Compound  Space group  Case  Theory  Average DOS within approximately ±0.2 eV of the Fermi level [states/eV per atom]  Strain energy [meV atom⁻¹]  Shear stress τ [GPa]
cubic LiCu₃  #221  shear strain of +1.2% between the [110] and [001] directions  HSE  0.300  0.273  0.664